DFT results

vdW-DF2 predicts that atomic Cl adsorbed on TiN(111), with a full layer of O in the places of the next N (surface coverage 1.08 /nm²) (remark: an idealized termination; a bond of the surface opens) has a length of the shortest adsorbate-to-surface Cl-Ti bond of 2.23 Å.
r²SCAN+rVV10 gives hydroxylated anatase TiO2(001) (4.7 terminal OH per nm²) with adsorbed WCl5 (coverage 0.78 × 10¹⁴ cm⁻², molecular state) (remark: the real surface's reconstruction is left out; a bond of the surface opens) a length of the shortest adsorbate-to-surface Cl-Ti bond of 2.41 Å, a length of the shortest adsorbate-to-surface W-O bond of 1.82 Å, a closest H···Cl hydrogen-bonding contact, surface O-H as donor of 2.43 Å and a largest adsorption-induced change in W-Cl bond length of 0.373 Å.
r²SCAN+rVV10 predicts that AlMeCl2 adsorbed on bare C54-TiSi2(001) (coverage 0.64 per nm², intact) (remark: the thin slab distorts; the surface is metastable, as it has a lower form; at best metastable, as a reacted form is lower in r2SCAN+rVV10) has a length of the shortest adsorbate-to-surface Cl-Ti bond of 2.53 Å, a length of the shortest adsorbate-to-surface Al-Si bond of 2.43 Å, a largest adsorption-induced change in Al-Cl bond length of 0.201 Å, a largest adsorption-induced change in Al-C bond length of 0.020 Å and a largest adsorption-induced change in C-H bond length of 0.004 Å.